{"formula": "amorphous Y2O3", "case": "one Ar atom, at one cell's lowest site, centred 1.41 Å from the nearest atom of the undisturbed glass, closest contact Ar to Y 2.78 Å, at rest", "xc": "r2SCAN+rVV10", "remark": "a learned potential made the glass; bonds of the glass change", "argon partial charge from Bader analysis [e]": -0.06, "displacement of the most displaced atom of the amorphous host [Å]": 1.43, "glass deformation energy E_def [eV]": 0.79, "residual strain energy after gas removal [eV]": 0.03}